| crystal | space group | case | functional | result |
|---|---|---|---|---|
| InGaNAs | R3m | (11-20) surface, 7.2 Å film | DFT (r2SCAN) | E_surf -0.10 J m-2 |
| hafnium ditelluride | P-3m1 | atomically thin sheet, 2 ML | DFT (LDA) | density of states N(E) averaged over approximately E_F ± 0.2 eV 0.277 states/eV per atom |
| Li2TaNbO6 | R3 | - | GW (G₀W₀@PBE) | computed E_gap 5.05 eV |
| Sn3Si3Ge2 | Cm | - | DFT (r2SCAN) | density of states N(E) averaged over approximately E_F ± 0.4 eV 0.126 states/eV per atom; ΔE_mix vs. Cm Sn3Ge5 and Cm Sn3Si5 9.512 meV/atom |